Computed values

crystal & system & theory & remark & O 1s binding energy (referenced to the vacuum level of the adsorbate-free surface, calibrated to one measured line) [eV] & O 1s binding energy shift relative to the substrate peak [eV] & initial-state term of ΔEB(O 1s) relative to the substrate line [eV] & O 1s XPS shift due to final-state effects, measured from the substrate's own peak [eV] \\
\hline
monoclinic HfO2(-111) fluorinated to 18.3 F atoms/nm² & surface O atom (bonded to 3 Hf; 3.2 Å below the adsorbate-free surface's top heavy atom; one of 2 alike) beside intact adsorbed Sn(NMe2)4, coverage 0.76 per nm² & r2SCAN ΔSCF on r2SCAN+rVV10 geometries & its lab check passed, but had no case like this; the surface is metastable, as it has a lower form; a bond of the surface opens & 537.55 & -0.28 & -0.28 & 0.00 \\